First-principles data

| Crystal | Space group | Functional | Remark | Result |
|---|---|---|---|---|
| TiNi3Si8 | R-3m | MACE-MPA-0 (machine-learned potential) | - | shear modulus (Hill average) 54.96 GPa; Young's modulus (Hill average) 146.0 GPa; elastic constant C11 212.4 GPa; elastic constant C12 109.7 GPa; elastic constant C13 103.1 GPa; elastic constant C33 217.9 GPa |
| Zr5Ti2N7 | I4/mmm | PET-MAD-S 1.6 (machine-learned potential) | - | shear modulus (Hill average) 135.0 GPa; Young's modulus (Hill average) 335.4 GPa; elastic constant C11 395.5 GPa; elastic constant C12 188.6 GPa; elastic constant C13 82.89 GPa; elastic constant C33 453.8 GPa |
| LiCuAg2Cl4 | I-42m | GFN1-xTB (tight binding) | - | shear modulus (Hill average) 6.59 GPa; Young's modulus (Hill average) 18.76 GPa; elastic constant C11 45.40 GPa; elastic constant C12 35.84 GPa; elastic constant C13 39.57 GPa; elastic constant C33 49.49 GPa |
| AlAsO4 | Cmmm | MACE-MPA-0 (machine-learned potential) | - | shear modulus (Hill average) 135.3 GPa; Young's modulus (Hill average) 332.2 GPa; Poisson's ratio (Hill average) 0.228; longitudinal speed of sound in a polycrystal 8.836 km/s; transverse speed of sound in a polycrystal 5.246 km/s; elastic Debye temperature 821.2 K |
| RbK2Tl3I6 | C2/m | PET-OMAD-S (machine-learned potential) | - | shear modulus (Hill average) 5.65 GPa; Young's modulus (Hill average) 14.97 GPa; highest zone-centre vibration of the computed cell 101.4 cm⁻¹; energy of mixing from RbTlI2 and KTlI2 in the R-3m structure 0.691 meV/atom; Poisson's ratio (Hill average) 0.326; longitudinal speed of sound in a polycrystal 2.094 km/s |
| Ti4NiAg | P4/mmm | MACE-MPA-0 (machine-learned potential) | - | shear modulus (Hill average) 52.21 GPa; Young's modulus (Hill average) 138.7 GPa; elastic constant C11 211.1 GPa; elastic constant C12 77.47 GPa; elastic constant C13 113.8 GPa; elastic constant C33 179.7 GPa |
| TiCo2Al | Imm2 | PET-OMat-S (machine-learned potential) | - | shear modulus (Hill average) 39.19 GPa; Young's modulus (Hill average) 108.9 GPa; Poisson's ratio (Hill average) 0.389; longitudinal speed of sound in a polycrystal 5.815 km/s; transverse speed of sound in a polycrystal 2.478 km/s; elastic Debye temperature 358.9 K |
| SrMg5Pd2 | Immm | SevenNet-0 (machine-learned potential) | - | shear modulus (Hill average) 17.23 GPa; Young's modulus (Hill average) 45.93 GPa; Poisson's ratio (Hill average) 0.333; longitudinal speed of sound in a polycrystal 4.258 km/s; transverse speed of sound in a polycrystal 2.131 km/s; elastic Debye temperature 250.0 K |
| Sc3Pd2Cu | P-3m1 | MACE-MPA-0 (machine-learned potential) | - | shear modulus (Hill average) 36.37 GPa; Young's modulus (Hill average) 96.10 GPa; elastic constant C11 140.4 GPa; elastic constant C12 65.75 GPa; elastic constant C13 62.44 GPa; elastic constant C33 143.2 GPa |
| ordered Hf2Sb0.5As0.5 | Cmcm | PET-MAD-S 1.6 (machine-learned potential) | - | shear modulus (Hill average) 41.71 GPa; Young's modulus (Hill average) 112.4 GPa; highest zone-centre vibration of the computed cell 219.1 cm⁻¹; energy of mixing from Hf2As and Hf2Sb in the I4/mmm structure 30.61 meV/atom; Poisson's ratio (Hill average) 0.347; longitudinal speed of sound in a polycrystal 3.798 km/s |
| δ-TaNO | - | DFT-PBEsol | - | shear modulus (Hill average) 71.55 GPa; Young's modulus (Hill average) 193.3 GPa; elastic constant C11 484.6 GPa; elastic constant C12 128.2 GPa; elastic constant C13 160.5 GPa; elastic constant C33 215.6 GPa |
| HfTiPt3Ni3 | Fmmm | MACE-MPA-0 (machine-learned potential) | - | shear modulus (Hill average) 106.6 GPa; Young's modulus (Hill average) 275.2 GPa; highest zone-centre vibration of the computed cell 231.2 cm⁻¹; energy of mixing from Ti2Pt3Ni3 and Hf2Pt3Ni3 in the Pmmm structure 9.696 meV/atom; Poisson's ratio (Hill average) 0.291; longitudinal speed of sound in a polycrystal 5.001 km/s |
| ordered ZrSe0.25S1.75 | R3m | DFT-PBEsol | - | shear modulus (Hill average) 27.90 GPa; Young's modulus (Hill average) 68.43 GPa; highest zone-centre vibration of the computed cell 325.8 cm⁻¹; energy of mixing from ZrS2 and ZrSe2 in the Fd-3m structure 0.034 meV/atom; Poisson's ratio (Hill average) 0.226; longitudinal speed of sound in a polycrystal 4.422 km/s |
| Ti4Ir3 | P63/m | PET-OMAD-S (machine-learned potential) | - | shear modulus (Hill average) 67.86 GPa; Young's modulus (Hill average) 181.9 GPa; elastic constant C11 276.1 GPa; elastic constant C12 128.8 GPa; elastic constant C13 145.1 GPa; elastic constant C33 334.6 GPa |
| ZrCrMo5P4 | Amm2 | SevenNet-l3i5 (machine-learned potential) | - | shear modulus (Hill average) 65.54 GPa; Young's modulus (Hill average) 178.4 GPa; highest zone-centre vibration of the computed cell 382.2 cm⁻¹; energy of mixing from ZrCr6P4 and ZrMo6P4 in the P-6m2 structure 6.782 meV/atom; Poisson's ratio (Hill average) 0.361; longitudinal speed of sound in a polycrystal 6.288 km/s |
| CaLaAgTe3 | P21/m | PET-OMat-S+D3(BJ) (machine-learned potential) | - | shear modulus (Hill average) 23.58 GPa; Young's modulus (Hill average) 59.47 GPa; Poisson's ratio (Hill average) 0.261; longitudinal speed of sound in a polycrystal 3.441 km/s; transverse speed of sound in a polycrystal 1.956 km/s; elastic Debye temperature 208.2 K |
| Zn2SnGeAs4 | I-4 | PET-MAD-S 1.6 (machine-learned potential) | - | shear modulus (Hill average) 35.82 GPa; Young's modulus (Hill average) 89.91 GPa; highest zone-centre vibration of the computed cell 250.7 cm⁻¹; energy of mixing from ZnSnAs2 and ZnGeAs2 in the I-42d structure 6.270 meV/atom; Poisson's ratio (Hill average) 0.255; longitudinal speed of sound in a polycrystal 4.494 km/s |
| HfTiSn | P-62m | MACE-MPA-0 (machine-learned potential) | - | shear modulus (Hill average) 46.80 GPa; Young's modulus (Hill average) 124.6 GPa; elastic constant C11 185.4 GPa; elastic constant C12 99.39 GPa; elastic constant C13 106.4 GPa; elastic constant C33 129.4 GPa |
| La4ZrSc3Bi2Sb2 | C2 | PET-OMat-S (machine-learned potential) | - | shear modulus (Hill average) 25.58 GPa; Young's modulus (Hill average) 67.09 GPa; highest zone-centre vibration of the computed cell 207.4 cm⁻¹; Poisson's ratio (Hill average) 0.311; longitudinal speed of sound in a polycrystal 3.708 km/s; transverse speed of sound in a polycrystal 1.941 km/s |
| MgHfSb | P4/nmm | PET-MAD-S 1.6 (machine-learned potential) | - | shear modulus (Hill average) 39.97 GPa; Young's modulus (Hill average) 101.0 GPa; elastic constant C11 112.0 GPa; elastic constant C12 52.36 GPa; elastic constant C13 38.61 GPa; elastic constant C33 158.0 GPa |
| PbMn2O6 | P-31m | CHGNet 0.3.0 (machine-learned potential) | not the ground state | shear modulus (Hill average) 48.22 GPa; Young's modulus (Hill average) 128.2 GPa; elastic constant C11 204.4 GPa; elastic constant C12 105.8 GPa; elastic constant C13 90.82 GPa; elastic constant C33 157.4 GPa |
| NbVO5 | P21/m | MACE-MPA-0 (machine-learned potential) | - | shear modulus (Hill average) 41.92 GPa; Young's modulus (Hill average) 108.4 GPa; Poisson's ratio (Hill average) 0.293; longitudinal speed of sound in a polycrystal 6.118 km/s; transverse speed of sound in a polycrystal 3.308 km/s; elastic Debye temperature 457.6 K |
| TaNb4V2N7 | P-6m2 | PET-OMat-S (machine-learned potential) | - | shear modulus (Hill average) 204.9 GPa; Young's modulus (Hill average) 505.7 GPa; elastic constant C11 583.6 GPa; elastic constant C12 170.5 GPa; elastic constant C13 156.8 GPa; elastic constant C33 725.9 GPa |
| melilite-type Sr2CdGe2OS6 | - | DFT-HSE06 | - | shear modulus (Hill average) 18.29 GPa; Young's modulus (Hill average) 48.01 GPa; elastic constant C11 72.94 GPa; elastic constant C12 33.30 GPa; elastic constant C13 23.74 GPa; elastic constant C33 76.12 GPa |
| Cu8Sb | I4/mmm | PET-MAD-S 1.6 (machine-learned potential) | - | shear modulus (Hill average) 41.34 GPa; Young's modulus (Hill average) 111.0 GPa; elastic constant C11 186.3 GPa; elastic constant C12 71.63 GPa; elastic constant C13 96.95 GPa; elastic constant C33 158.5 GPa |
| PbCdSn2S4 | C2/m | PET-MAD-S 1.6 (machine-learned potential) | - | shear modulus (Hill average) 21.74 GPa; Young's modulus (Hill average) 55.33 GPa; highest zone-centre vibration of the computed cell 245.9 cm⁻¹; Poisson's ratio (Hill average) 0.273; longitudinal speed of sound in a polycrystal 3.456 km/s; transverse speed of sound in a polycrystal 1.933 km/s |
| IrRh2Pt | R-3m | PET-OMat-S (machine-learned potential) | - | shear modulus (Hill average) 128.7 GPa; Young's modulus (Hill average) 331.8 GPa; elastic constant C11 464.9 GPa; elastic constant C12 179.3 GPa; elastic constant C13 151.4 GPa; elastic constant C33 466.8 GPa |
| CaNb2O6 | C2/m | PET-MAD-S 1.6+D3(BJ) (machine-learned potential) | - | shear modulus (Hill average) 48.53 GPa; Young's modulus (Hill average) 125.3 GPa; highest zone-centre vibration of the computed cell 848.7 cm⁻¹; Poisson's ratio (Hill average) 0.291; longitudinal speed of sound in a polycrystal 6.130 km/s; transverse speed of sound in a polycrystal 3.330 km/s |
| ordered PdIn0.5Al0.5 | P4/mmm | PET-OMat-S (machine-learned potential) | - | shear modulus (Hill average) 41.89 GPa; Young's modulus (Hill average) 112.5 GPa; elastic constant C11 169.1 GPa; elastic constant C12 101.9 GPa; elastic constant C13 93.74 GPa; elastic constant C33 157.0 GPa |
| ZrAuNi4 | F-43m | SevenNet-0 (machine-learned potential) | - | shear modulus (Hill average) 57.00 GPa; Young's modulus (Hill average) 154.9 GPa; elastic constant C11 246.4 GPa; elastic constant C12 151.4 GPa; elastic constant C44 64.41 GPa; highest zone-centre vibration of the computed cell 337.3 cm⁻¹ |
| ordered Nb3Te0.5Se0.5 | Pm-3 | PET-OMAD-S (machine-learned potential) | - | shear modulus (Hill average) 84.53 GPa; Young's modulus (Hill average) 217.1 GPa; highest zone-centre vibration of the computed cell 251.5 cm⁻¹; energy of mixing from Nb3Te and Nb3Se in the Pm-3n structure 14.89 meV/atom; Poisson's ratio (Hill average) 0.284; longitudinal speed of sound in a polycrystal 5.534 km/s |
| CdHg4SSe4 | I-4m2 | DFT-PBEsol | - | shear modulus (Hill average) 14.62 GPa; Young's modulus (Hill average) 40.17 GPa; elastic constant C11 78.98 GPa; elastic constant C12 33.39 GPa; elastic constant C13 47.75 GPa; elastic constant C33 62.75 GPa |